{"formula": "Ru₃PtCu₂Al₆", "sg": "I4mm, No. 107", "xc": "DFT-r2SCAN", "remark": "doubtful: the cell and its end members may not have kept one structure", "ΔH_mix relative to Ru₂CuAl₃ (P4/mmm) and Pt₂CuAl₃ (P4/mmm) [meV per atom]": -26.61}